First-principles data

Crystal & Symmetry & Theory & Shear modulus [GPa] & Young's modulus [GPa] & experiment \\
\hline
As$_{2}$Co$_{2}$O$_{7}$ & P2$_{1}$/c, #14 & r²SCAN+U & 43 & 114 & - \\
Rh$_{3}$Sc$_{2}$Zn & P$\bar{3}$m1, #164 & DFT (r2SCAN) & 67 & 177 & - \\
AsCeNRh & P4/nmm, #129 & DFT (r2SCAN) & 54 & 137 & - \\
Br$_{4}$NbOTl & C2, #5 & r²SCAN+rVV10 & 14 & 35 & - \\
CoNiPt2 & P4/mmm & DFT (r2SCAN) & 104 & 271 & - \\
SrCu6Ga6 & Immm & DFT (r2SCAN) & 60 & 149 & - \\
pyrite-type PtSb2 & Pa-3 & DFT (r2SCAN) & 69 & 174 & - \\
RbS$_{4}$Tl & P1, #1 & r²SCAN+rVV10 & 7 & 18 & - \\
wurtzite CdS & P6$_{3}$mc, #186 & r²SCAN+rVV10 & 16 & 44 & shear modulus 15 GPa, Young's modulus 45 GPa \\
AsLaTe & Pnma, #62 & r²SCAN+rVV10 & 39 & 97 & - \\
Ge$_{2}$LaMn & P2$_{1}$/m, #11 & DFT (r2SCAN) & 28 & 75 & - \\
Si$_{3}$Sr$_{2}$Zn & Fmmm, #69 & DFT (r2SCAN) & 48 & 115 & - \\
Bi$_{2}$In$_{2}$Sr & P6$_{3}$/mmc, #194 & DFT (r2SCAN) & 20 & 50 & - \\
Ge$_{2}$O$_{7}$Sr$_{3}$ & P2$_{1}$/c, #14 & r²SCAN+rVV10 & 36 & 94 & - \\
Rh$_{9}$Te$_{16}$ & P2/m, #10 & r²SCAN+rVV10 & 32 & 82 & - \\
HoCrO4 & I41/amd & r²SCAN+U & 53 & 143 & - \\